First-principles data

- CdIn2S4 (space group Fd-3m), gap: G0W0, wavelength: 480, thickness: 500: G0W0 from r²SCAN calculated band gap by G0W0 to which the spectrum is moved 2.50 eV; vs measured: band gap = 2.3 eV (spinel)